{"formula": "film of orthorhombic V2C(111) on cubic CaO(100)", "xc": "r²SCAN+rVV10", "shortest interatomic distance across the interface [Å]": 1.86, "potential step due to the interface dipole [eV]": 1.98}